Calculated properties

Ti₂NiO₅ in #63, (001) slab, 9.8 Å film
functional: PBEsol
maximum site-projected spin moment: 1.498 μ_B

AlAu₅, film, in (101̄0) orientation,, about 13 Å thick ({11-20} on the underlying hexagonal axes), with Hg for the outermost Au
functional: HISS
computed bandgap: 0.00 eV

Bi₃SbS₆, film, in (110) orientation,, about 8 Å thick (on the ordered crystal's own axes), with Te for the outermost S
functional: HSE06
conduction band minimum below the vacuum level: 4.38 eV

Ti₅Ge₂Si in #69, As_{Si}, 1 in 4
functional: r2SCAN
cell length a: 9.338 Å
lattice parameter b: 9.338 Å
cell length c: 11.62 Å
avg. dopant–NN distance (10 neighbors): 2.773 Å
relative variation of the volume per atom: 0.118 %